{"formula": "InBr", "sg": "Cmcm", "case": "-4.5% biaxial strain in the (010) plane", "xc": "DFT (PBEsol)", "lowest optical phonon at the zone centre (negative if imaginary) [cm⁻¹]": 26.95}
{"formula": "ZnHgSSe", "sg": "P2/m", "xc": "HSE06 hybrid DFT", "calculated band gap [eV]": 0.0}
{"formula": "trigonal PbGeSeO6", "sg": "No. 149", "case": "+1.5% axial strain along [0001] at fixed cross-section", "xc": "HSE06 hybrid DFT", "calculated smallest direct gap [eV]": 3.869, "energy relative to the unstrained cell [meV/atom]": 1.105, "uniaxial stress, positive in tension [GPa]": 2.249}
{"formula": "HRhS2", "sg": "Pmn21", "case": "-0.8% biaxial strain in the (010) plane", "xc": "r2SCAN+D3(BJ)", "volume [Å³ per atom]": 15}